Q: What does r²SCAN on r²SCAN+rVV10 geometries give for a free-standing slab model of the (101) surface of polar orthorhombic Pmn2_1 HfO2 containing 6 cation layers (indexed on a 3.4 × 5.1 × 3.8 Å cell, with 1 × (OH⁻ added on the positive face and H⁺ added on the negative face) per 26 Å² cell, faces named by its polarization as cut) (remark: not checked against measurements; the film left that phase as it relaxed, and what it became depends on the search; sensitive to the arrangement of H)?
A: The vacuum level at the polarization's positive face minus that at its negative face is 0.42 eV.

Task: estimate the spin-polarized r²SCAN+rVV10 on geometries relaxed without spin result for a short-circuited CoAl/BaTiO3/CoAl (001) heterostructure with Co-terminated CoAl and with BaTiO3 in the tetragonal P4mm phase (16 cation planes thick, ending in TiO2 below and BaO above, CsCl-type CoAl strained to fit the film, abrupt single-domain model, at the bottom electrode) (remark: the same calculation in r2SCAN+rVV10 missed its lab check; carriers spilled into the film in r2SCAN+rVV10, so barriers and fields reflect a pinned band edge, not the interface; sensitive to spin; includes any change in the interface's bonding).
Answer: change in the electron barrier on polarization switching (pointing away from the electrode minus toward it) 0.48 eV

Task: estimate the DD-PBE0 on HSE06 geometries result for a nitrogen–carbon defect pair (N_O–C_O) in alpha-Al2O3 (charge +2, spin 1/2, about C1 symmetry, nucleus: Al with 5 O at 1.84 to 1.99 Å and 1 C at 2.15 Å, 2.15 Å from the atom with the most spin) (remark: the isotropic part lacks core polarization).
Answer: isotropic ²⁷Al hyperfine coupling a 31.1 MHz and axial ²⁷Al hyperfine coupling b (A∥ = a + 2b) 6.59 MHz

Task: estimate the LDA result for LaAlO3 perovskite ((001) layer biaxially strained by -2%, I4/mcm space group, pseudocubic a axis no longer than b) (remark: the same calculation in PBEsol on the r2SCAN+rVV10 structure missed its lab check).
Answer: optical permittivity along a 4.70, optical permittivity along b 4.70 and optical permittivity along c 4.88

Task: estimate the PBEsol result for LaNiC2 (Amm2) (r2SCAN structure, axes a < b < c).
Answer: ballistic conductance per area (across the (111) plane) 0.495 ×10¹⁵ S/m²

Task: estimate the r2SCAN result for sulfur incorporated on the silicon sublattice in 4H-SiC (lowest-energy configuration for each charge state) (remark: not checked against measurements).
Answer: relaxation volume (charge +2, Fermi level at the valence band top) -2.9 Å³, relaxation volume (charge +2, Fermi level at the conduction band bottom) -2.2 Å³, slope of the formation energy with tensile biaxial strain in the (001) plane (charge +2, Fermi level at the valence band top) 3 meV/% and slope of the formation energy with tensile strain under uniaxial stress along [100] (charge +2, Fermi level at the valence band top) 1 meV/%

Task: estimate the transition-state theory on r²SCAN+rVV10 result for the reaction SiH3CH3(g) → SiH2CH3* + H* (dissociative adsorption) at two bonded surface atoms (bare Ge and bare Ge) on otherwise H-covered Ge(110) (1.36 nm² cell) (remark: this method missed its lab check on barriers).
Answer: log10 of the rate of crossing the barrier in s⁻¹ (from the gas at 1 Torr, per free site, 300 °C) -1.3, log10 of the rate of crossing the barrier in s⁻¹ (from the gas at 1 Torr, per free site, 400 °C) -0.8, log10 of the rate of crossing the barrier in s⁻¹ (from the gas at 1 Torr, per free site, 500 °C) -0.5, log10 of the rate constant of crossing the barrier in s⁻¹ (from the adsorbed state, 300 °C) 6.0, log10 of the rate constant of crossing the barrier in s⁻¹ (from the adsorbed state, 400 °C) 6.9 and log10 of the rate constant of crossing the barrier in s⁻¹ (from the adsorbed state, 500 °C) 7.5

Task: estimate the DD-r²SCAN result for a vacant gallium site in β-Ga2O3 (C2/m) (4-coordinate Ga site, mean Ga–O bond length 1.84 Å, spin-only moments 1 μB (charge 0) and 2 μB (charge -1), charge 0 in a higher-lying local minimum) (remark: one charge is never the lowest (negative U); may be a broken-symmetry spin state).
Answer: mass-weighted displacement ΔQ between the charge states (0/-1) 2.68 amu^½ Å and largest displacement of an atom between the charge states (0/-1) 0.25 Å

Q: What does PBEsol on r²SCAN+rVV10 geometries give for BaTiO3 (perovskite, 8 f.u. cell, 4 Ca in place of Ba) (disorder represented by one SQS, zero external stress, Pmm2 space group, a ≤ b ≤ c in pseudocubic notation) (remark: this method missed its lab check)?
A: The optical permittivity along a is 6.04, the optical permittivity along b is 6.04 and the optical permittivity along c is 5.28.

Task: estimate the scalar-relativistic Hartree-Fock result for a two-atom system of uncharged Ti and Ta in free space (lowest-energy electronic solution found, vs. two non-interacting atoms) (remark: not checked against measurements).
Answer: interaction energy (0.7 Å apart) 637.6 eV, interaction energy (0.8 Å apart) 371.5 eV and interaction energy (0.9 Å apart) 222.4 eV

Q: What does PBEsol give for the band of the N-H stretch of weakly hydrogen-bonded NH bonded to two Si (2 modes per cell) at the reacting site before the step N-H* + MoF6 → N-MoF5* + HF on NH2/NH-terminated β-Si3N4(0001) (6.0 NH2 nm⁻², 6.0 NH nm⁻²) (computational cell 1.5 nm² in area) (remark: such values missed their lab check in r2SCAN+rVV10)?
A: The harmonic wavenumber (intensity-weighted mean) is 3162 cm-1.

Task: estimate the PBEsol on r²SCAN geometries result for rhodium in an interstitial position in Si2 Ti1 (Fddd) (remark: not checked against measurements).
Answer: solution energy (against bulk Rh) 1.79 eV

Task: estimate the r²SCAN+rVV10//rev-vdW-DF2 result for the reaction H2* → 2 H* on Rh(111) precovered with 3.0 PF3 per nm² (1.01 nm² cell) (remark: not checked against measurements; it may split as it lands; the slab's lower magnetic state isn't used).
Answer: reaction energy (each species adsorbed separately) -0.61 eV

Task: estimate the ωB97X-D3(BJ) result for the gas-phase abstraction reaction of Zn(CH3)2 with CH3 to give Zn(CH2)(CH3) and CH4.
Answer: reaction entropy at 298 K and 1 bar -1.5 J/(mol K) and zero-point contribution to the reaction enthalpy 5.3 kJ/mol

Task: estimate the r2SCAN result for a Zn atom (bonded to 4 O; 3.58 Å from the defect) at interstitial H (charge -1; as a hydroxyl; nearest metals Ga at 2.2 Å, Zn at 2.4 Å, Ga at 2.4 Å, In at 2.9 Å and Ga at 3.0 Å) in amorphous form of InGaZnO4 (remark: such values missed their lab check; a learned potential made the glass; metals trap two of the electrons, and in HSE06 such forms are almost never as stable as charge +1; includes a lasting rearrangement of the glass).
Answer: quadrupole coupling C_Q of ⁶⁷Zn -14.6 MHz and field-gradient asymmetry η 0.81

Q: What does r2SCAN give for an O atom (bonded to 3 Ga; 2.44 Å from the defect) at an O vacancy holding two H (charge +2; as one H on metal and a hydroxyl; the missing O was bonded to 4 Ga; nearest metals Ga at 1.8 Å, Ga at 2.0 Å, Ga at 2.2 Å, Ga at 2.2 Å and Ga at 3.3 Å) in amorphous In-Ga oxide (In:Ga = 1:2) (remark: not checked against measurements; a learned potential made the glass; without the cell's charged background, about 0.2 eV higher per unit of positive charge; with the core hole its sign may differ)?
A: The initial-state O 1s binding-energy shift (relative to its element's mean in the defect-free film) is -0.07 eV and the initial-state O 1s binding-energy shift (relative to the same atom without the defect) is 0.57 eV.

Q: What does r²SCAN-D4/SMD//B3LYP-D4 give for the aqueous cleavage of the Hf-O bond of Hf(OH)3-OHf(OH)3 (a cluster model of HfO2) by NH2OH (by its O) (3 further explicit waters, etchant at 1 mol/L, a path on which the metal first binds the new group) (remark: this method missed its lab check; the metal has fewer neighbors than in many solids, so may react far more easily than its film; the metal may hold too few waters; ωB97M-V's barriers on metals are below measured ones; forms with a further bridge, which can be much lower, were left out)?
A: The Gibbs energy barrier at 25 °C (largest rise from the reactants or any minimum reached first, even off the path) is 64.0 kJ/mol and the log10 of the Eyring rate per bond in s⁻¹ (25 °C, 1 mol/L of etchant) is 1.6.

Task: estimate the r2SCAN result for a V_O filled by one H in amorphous Ga-Zn-O, Ga:Zn = 1:2 (charge state 0, H bonded to Ga (1.67 Å) and Zn (1.75 Å), closest O 2.75 Å away from H) (remark: a learned potential made the glass).
Answer: Bader charge of H -0.44 e

Task: estimate the LAK on r²SCAN geometries result for an O atom (bonded to 2 In and 1 Ga; 3.17 Å from the defect) at interstitial H (charge +1; as a hydroxyl; nearest metals Zn at 2.4 Å, Zn at 2.6 Å, In at 2.7 Å, In at 2.7 Å and In at 2.8 Å) in a-InGaZnO (In:Ga:Zn = 2:2:1) (remark: such values missed their lab check; a learned potential made the glass).
Answer: quadrupole coupling C_Q of ¹⁷O 4.10 MHz

Task: estimate the ωB97X-D3(BJ) result for gaseous Rh(hfac)(CO)2 (name: dicarbonyl(hexafluoroacetylacetonato)rhodium).
Answer: zero-point energy 2.334 eV

Q: What does rev-vdW-DF2//r²SCAN+rVV10 give for the reaction [C5H7O2]* + MoCl5 → Cl* + [C5H7O2]MoCl4* at a full inhibitor layer of acetylacetone (enol) (bound by Hacac → C5H7O2* + ½ H2; 2.7 per nm²) on bare (0001) face of cobalt (1.47 nm² of surface per supercell) (remark: not checked against measurements)?
A: The reaction energy (from the separated reactants to the adsorbed products) is -1.18 eV.

Q: What does r²SCAN + a Boltzmann size-effect model give for Au2 Ga2 In1 (P6_3/mmc) (single-crystalline, (11-20) top surface, in-plane current with I ⟂ [1-100], specularity parameter p = 0 at all surfaces) (remark: not checked against measurements; its bulk resistivity comes from a calculation that missed its lab check)?
A: The thin-film resistivity at 295 K (5 nm thick) is 48.5 μΩ cm, the thin-film resistivity at 295 K (10 nm thick) is 34.7 μΩ cm and the thin-film resistivity at 295 K (20 nm thick) is 27.4 μΩ cm.

Q: What does HISS give for an O vacancy near the interfaces of HfO2 over SiO2 on Si(001) (2.2 Å into the amorphous SiO2 from interface 4, the lower (001) face of Si against SiO2, at a site bonded to 2 Si, Fermi level at the VBM of Si, against O2 molecules) (remark: one site in one model; a nearby site is lower; a lower state of another sort isn't counted; not checked against measurements)?
A: The formation energy (charge +2) is 6.25 eV.

Task: estimate the r²SCAN molecular dynamics result for the recoil ejection of Si(CH3)2 from the surface of amorphous SiO2 with 4.1 Si-CH3 per nm² (1.45 nm² cell, 0 K, one simulation of a 15.83 eV kick along the outward normal to the whole Si(CH3)2 unit, which is anchored by 2 Si-O bonds and whose Si sits 2.64 Å below the top atom) (remark: a learned potential made the glass).
Answer: force pulling the Si(CH3)2 back (at 72.18 fs) 0.72 eV/Å, force pulling the Si(CH3)2 back (at 89.35 fs) 4.14 eV/Å, force pulling the Si(CH3)2 back (at 116.35 fs) -0.18 eV/Å, force pulling the Si(CH3)2 back (at 150.71 fs) 1.20 eV/Å, force pulling the Si(CH3)2 back (at 189.79 fs) -0.21 eV/Å and force pulling the Si(CH3)2 back (at 233.27 fs) 0.44 eV/Å